{"formula": "β-Si3N4(0001) with 6.0 NH2 and 6.0 NH per nm²", "case": "N atom (in C6H18N3Ti; bonded to 2 C and Ti; one of 3 alike) of the adsorbed product of the step N-H* + Ti(NMe2)4 → N-Ti(NMe2)3* + HNMe2, coverage 0.67 per nm²", "xc": "HSE06 ΔSCF on r2SCAN+rVV10 geometries", "remark": "not checked against measurements; the product may have lower forms", "core-level N 1s binding-energy shift (relative to N bonded to 2 C and Ti in gaseous Ti(NMe2)4) [eV]": -0.79}
{"formula": "OH-terminated α-quartz SiO₂(0001) with 9.7 OH nm⁻² as geminal silanols", "case": "N atom (in C11H25HfN3; bonded to 2 C and Hf) of reacted HfCp(NMe2)3 (turned into C11H25HfN3 (with H2 from the slab, on O)), adsorption density 0.70 nm⁻²", "xc": "HSE06 ΔSCF on r2SCAN+rVV10 geometries", "remark": "not checked against measurements; other products may be lower", "core-level N 1s binding-energy shift (relative to N bonded to 2 C and Hf in gaseous HfCp(NMe2)3) [eV]": 1.01}